Calculated properties

When a substrate-free film comprising 4 (111) cation planes of the cubic ZrO2 crystal (P-43m) (bare, held to its symmetry) is calculated with HSE06 on r²SCAN+rVV10 geometries (remark: this method missed its lab check; keeps its phase only while its symmetry is held; the k-mesh can miss a band edge), the ionization energy from the bulk VBM at the surface with the higher vacuum level is 8.33 eV and the ionisation potential from the bulk valence band maximum at the lower-vacuum-level face is 8.27 eV.
When a free-standing (101) film of 5 cation layers cut from tetragonal (P42/nmc) HfO2 (indexed on a 3.6 × 3.6 × 5.2 Å cell, with 1 × (O added as a peroxide) on each face per 45 Å² cell) is calculated with r²SCAN+rVV10 (remark: the same calculation in HSE06 missed its lab check; the k-mesh can miss a band edge), the ionisation energy I from bulk E_v (mean of top and bottom faces) is 8.28 eV.
When a freestanding Hf0.5Zr0.5O2 membrane with (101) faces and 8 cation layers, derived from the polar oIII polymorph (Pca2_1) (polar axis c, Hf and Zr in alternate planes, at +3% biaxial strain, bare) is calculated with HSE06 on r²SCAN+rVV10 geometries (remark: this method missed its lab check; it may have no barrier to the lower form; only metastable; the k-mesh can miss a band edge), the IE from the bulk valence band edge (P⁺ face) is 6.51 eV and the IE from the bulk valence band edge (P⁻ face) is 7.67 eV.
We ran r²SCAN+rVV10 on a freestanding (11-20)-oriented α-Al2O3 (corundum structure, R-3c) film 6 cation layers thick (indexed on a 4.8 × 4.8 × 13.0 Å cell, at +2% biaxial strain, bare) (remark: not checked against measurements; the k-mesh can miss a band edge) and found that its IP (average of both sides) is 7.17 eV, its electron affinity referenced to the mean vacuum level of the two surfaces is 3.23 eV and its calculated bandgap energy (counting any surface states) is 3.94 eV.
When an isolated slab with 6 metal-atom layers built from bulk P21/c ZrO2 in the (-111) orientation (bare, doped with 2 La for Zr and 1 O vacancy per 44 Å² cell, dopants in the middle layers) is calculated with one-shot HSE06 on r²SCAN+rVV10 orbitals and geometries (remark: not checked against measurements; the k-mesh can miss a band edge), the depth of the valence band maximum below the higher of the two surface vacuum levels is 7.62 eV, the IP (surface with the lower vacuum level) is 7.29 eV, the χ (face with higher E_vac) is 3.12 eV, the electron affinity relative to the lower of the film's two vacuum levels is 2.78 eV and the calculated bandgap energy (counting any surface states) is 4.51 eV.
We ran one-shot HSE06 on r²SCAN+rVV10 orbitals and geometries on an unsupported (100) thin film of I41/amd anatase TiO2 with a thickness of 8 metal-atom layers (2×1 cell, with 7 H2O taken up on each face per 72 Å² cell) (remark: this method missed its lab check; some molecules are loosely bound and turn easily; sensitive to the arrangement of H; the k-mesh can miss a band edge) and found that its ionisation energy I from bulk E_v (mean of top and bottom faces) is 7.32 eV.
When a free-standing GeO2(110) thin film (rutile, P42/mnm, 4 cation layers) (2×1 cell, with 5 H2O taken up on each face per 36 Å² cell) is calculated with one-shot HSE06 on r²SCAN+rVV10 orbitals and geometries (remark: this method missed its lab check; some molecules are loosely bound and turn easily; sensitive to the arrangement of H; the k-mesh can miss a band edge), the ionisation energy I from bulk E_v (mean of top and bottom faces) is 6.43 eV.
We ran r²SCAN+rVV10 on a free-standing Hf0.5Zr0.5O2 slab (parent phase: tetragonal P42/nmc, orientation: (101), cation layers: 6) (indexed on a 3.6 × 3.6 × 5.2 Å cell, Hf and Zr in alternate planes, bare, doped with 2 Y for Hf and 1 O vacancy per 45 Å² cell, dopants in the outermost cation layer) (remark: not checked against measurements; the doped film is only metastable; the k-mesh can miss a band edge) and found that its dopant-side surface ionization potential is 6.93 eV, its IE (face away from the dopants) is 7.07 eV, its E_EA at the dopant-side face is 2.63 eV, its surface electron affinity on the side of the slab furthest from the dopant atoms is 2.77 eV and its calculated bandgap energy (counting any surface states) is 4.31 eV.
We ran one-shot HSE06 on r²SCAN+rVV10 orbitals and geometries on a free-standing (100) film of 5 cation layers cut from rock salt (Fm-3m) MgO (bare) (remark: not checked against measurements; the k-mesh can miss a band edge) and found that its IP (average of both sides) is 6.26 eV, its electron affinity referenced to the mean vacuum level of the two surfaces is 1.19 eV and its calculated bandgap energy (counting any surface states) is 5.06 eV.
We ran HSE06 on r²SCAN+rVV10 geometries on the 6-cation-layer free-standing (100) slab of NaCl-type AlN (Fm-3m) (bare) (remark: this method missed its lab check; the k-mesh can miss a band edge) and found that its ionisation energy I from bulk E_v (mean of top and bottom faces) is 5.25 eV.